- tetragonal Ni2ScGe2 (I4/mmm): DFT (PBEsol) energy of formation -0.64 eV/atom
- LaNi2Zn5, (010) film, about 7 Å thick (on the ordered crystal's own axes), with Hg for the outermost Zn: optB88-vdW (remark: doubtful) density of states within about 0.2 eV of the Fermi level 0.594 states/eV per atom
- monoclinic AlGaSc2N4 (P2/m): DSH theoretical widest gap near the Fermi level 2.647 eV, theoretical gap between filled and empty levels 2.647 eV
- Rh3Ga4 (R-3m), Ir substituting for Rh (14-fold site), 1 in 12: r²SCAN+SOC density of states within about 0.4 eV of the Fermi level 0.414 states/eV per atom